First-principles data

With HSE, we obtain for an AlAgLa4(110) slab [P4/mmm] (10.9 Å thin film) a work function of 3.02 eV.
Calculations on a WSiC2(11-20) slab [R3m] (9.3 Å thin film) with LDA yield a work function of 4.87 eV.
Calculations on an Au3Y2Ca2(10-11) slab [R-3m] (8.5 Å thin film) with LDA yield a work function of 2.20 eV.
Calculations on the (110) surface of MgPd2Ga [Fm-3m] (8.7 Å film) with r2SCAN-L yield a work function of 4.41 eV.
Calculations on the (10-10) surface of Zr3RuRh2 [P-3m1] (8.0 Å film) with LDA yield a work function of 3.91 eV.
With LDA, we obtain for a Nb2CN(110) slab [Cmc21] (8.2 Å thin film) a work function of 3.35 eV.
Calculations on the (001) surface of IrBiO4 [P21/c] (7.3 Å film) with HSE yield a work function of 5.56 eV.
Calculations on a (11-20)-oriented film of Ge3C (parent-cubic {110} orientation, thickness of about 7 Å, with replacement of the outermost germanium by silicon) with r²SCAN yield a work function of 4.71 eV.
Calculations on a (010)-oriented film of Cu5Pd6Ge (thickness t ≈ 13 Å (ordered-cell indices), Ni substitution at the outermost Cu sites) with HSE (remark: doubtful) yield a work function of 4.51 eV.
Calculations on a (100) film of TiPd2Sn (about 8 Å thick ({110} on the underlying tetragonal axes), with Pt for the outermost Pd) with GGA-PBEsol yield a work function of 4.49 eV.
With r²SCAN, we obtain for a CoRuLaB2(100) slab [I-4m2] (9.4 Å thin film) a work function of 4.00 eV.
With GGA-PBEsol, we obtain for a (001)-oriented film of AuY5Te4 (thickness t ≈ 9 Å (ordered-cell indices), In substitution at the outermost Y sites) a work function of 4.11 eV.
Calculations on a dihafnium nitride(010) slab [Pnnm] (5.4 Å thin film) with GGA-PBEsol yield a work function of 3.68 eV.
Calculations on a Zn3Ni2Hf2(001) slab [C2/m] (11.6 Å thin film) with HISS+SOC yield a work function of 4.09 eV.
With GGA-PBEsol, we obtain for a (100) film of Zr3Ga3Al (about 10 Å thick (on the ordered crystal's own axes), with In for the outermost Al) a work function of 3.88 eV.
With HSE, we obtain for a Sn2Ni3(10-11) slab [R-3m] (17.6 Å thin film) a work function of 4.46 eV.
Calculations on the (110) surface of Cs2TaF2Br4 [C2/m] (18.3 Å film) with GGA-PBEsol yield a work function of 3.36 eV.
With GGA-PBEsol, we obtain for a GaInAs2(11-20) slab [R-3m] (3.9 Å thin film) (remark: doubtful) a work function of 4.75 eV.
With GGA-PBEsol, we obtain for a (110)-oriented film of NiPt2Y3 (parent-cubic {110} orientation, thickness of about 12 Å, with replacement of the outermost platinum by iridium) a work function of 3.40 eV.
With r²SCAN, we obtain for a Zn4Au5Hf(110) slab [P4/mmm] (4.4 Å thin film) a work function of 4.34 eV.
With HISS, we obtain for an Ag4BaAs2(001) slab [P42/mnm] (6.4 Å thin film) a work function of 4.19 eV.
With r²SCAN, we obtain for an Al2Hf3(100) slab [P42/mnm] (3.7 Å thin film) a work function of 3.98 eV.
Calculations on a (001)-oriented film of Al2NiTi (thickness ≈ 12 Å, indices referred to the ordered cell) with rMS-RPBEl yield a work function of 3.96 eV.
With GGA-PBEsol, we obtain for a MnHf2B2(101) slab [P4/mbm] (8.7 Å thin film) a work function of 3.70 eV.